Calculations on Ga4InP3As2 (space group #44) with GFN1-xTB (tight binding) yield a Voigt–Reuss–Hill shear modulus of 34.52 GPa, a Hill-averaged Young's modulus of 88.35 GPa, a Poisson's ratio from the Hill-averaged bulk and shear moduli of 0.280, a Vickers hardness (empirical model) of 5.212 GPa, a vL (polycrystal) of 4.993 km s⁻¹ and a transverse sound velocity vt of the polycrystalline aggregate of 2.761 km s⁻¹.
With AM05, we obtain for Li2In (space group I4/mmm) a computed VBM–CBM gap of 0.00 eV.
With rVV10, we obtain for HfCu3 (space group Pm-3m) a lowest zone-centre optic mode frequency (negative when imaginary) of 69.69 cm^-1.
Calculations on Ga4N2PAs (space group #6) with DFT (r2SCAN) yield a mean first-shell distance at the Ga site of 2.111 Å.
With DFT (PBEsol), we obtain for TlKO2 (space group #166) (remark: doubtful) an εs of 13.3.
With DFT (PBEsol), we obtain for Co2RuFeZr2Sc2 (space group #107) a vL (polycrystal) of 5.756 km s⁻¹, a transverse sound velocity vt of the polycrystalline aggregate of 3.029 km s⁻¹ and an elastic-constant Debye temperature TD of 405.2 K.
With r2SCAN+D3(BJ)-ATM, we obtain for Rb4I3BrF4 (space group #38) (remark: without LO-TO splitting) a highest phonon wavenumber at q = 0 (without LO–TO splitting) of 269 cm^-1.
Calculations on Cu3NaO2 (space group #164) with MACE-MPA-0 (machine-learned potential) (remark: without LO-TO splitting) yield a highest phonon wavenumber at q = 0 (without LO–TO splitting) of 574 cm^-1.
Calculations on Sr3Cu2O5 (space group Immm) with HISS yield a near-Fermi-level density of states (DOS, window half-width ≈ 0.4 eV) of 0.146 states/eV per atom.
With PET-MAD-S 1.6+D3(BJ) (machine-learned potential), we obtain for Ba4AsSe2F (space group P2/m) a cell volume per atom of 34.0 Å3/atom.
Calculations on Au3Hf2Mg (space group #123) (at 7.5 GPa) with DFT (r2SCAN) yield a ΔV/V0 of -5.472 %.
Calculations on BiAl2SbO8 (space group #71) with r2SCAN+D4 yield an electron effective mass of 0.25 m_0.
With hybrid DFT (HSE06), we obtain for Ga3In3Sb2P4 (space group #8) (+1.6% biaxial strain in the (001) plane) a computed VBM–CBM gap of 0.70 eV.
With DFT (PBEsol), we obtain for Ca2SrNP (space group #123) a lowest zone-centre optic mode frequency (negative when imaginary) of -67.38 cm^-1.
Calculations on ordered Mg0.75Cd0.25At2 (space group #121) with r2SCAN+D3(BJ) yield a cell volume per atom of 43.6 Å3/atom.
With r2SCAN+D3(BJ), we obtain for YBrCl2 (space group #1) a cell volume per atom of 32.0 Å3/atom.
Calculations on orthorhombic SnTi3 with r2SCAN+rVV10 yield a ΔEf of -0.36 eV/atom.
With PBEsol+DMFT, we obtain for Ga2NiFe5 (space group #139) a highest long-lived on-site d-electron moment in the paramagnetic (PM) phase of 1.922 μ_B and a maximum instantaneous local moment of a d shell of 2.394 μ_B.
With DFT (r2SCAN), we obtain for Mg2SiGe2 (space group #8) a lowest zone-centre optic mode frequency (negative when imaginary) of 67.68 cm^-1.
Calculations on VWSe3Te (space group #156) with rVV10 yield a ΔEf of -0.42 eV/atom.
With BEEF-vdW, we obtain for MoF5 (molybdenum pentafluoride) (space group #15) a max. atomic spin moment ms of 0.835 μ_B.
With DFT (r2SCAN), we obtain for scheelite-type BaMoO4 (space group I41/a) (+1.5% biaxial strain in the (001) plane, other dimensions held) a lowest zone-centre optic mode frequency (negative when imaginary) of 78.75 cm^-1, a mean clamped-ion dielectric constant of 3.309, a static refractive index n(0) averaged over directions of 1.819 and a refractive index difference ne − no of -0.008.
Calculations on ordered ZnTe0.75Se0.25 (space group #8) with Stillinger-Weber (force field) yield a cell volume per atom of 35.1 Å3/atom.
Calculations on InPdTi4C2 (space group #187) with PET-OMAD-S (machine-learned potential) yield an elastic constant C44 of 49.35 GPa, a Poisson's ratio from the Hill-averaged bulk and shear moduli of 0.292, a vL (polycrystal) of 6.041 km s⁻¹, a transverse sound velocity vt of the polycrystalline aggregate of 3.274 km s⁻¹ and an elastic-constant Debye temperature TD of 454.6 K.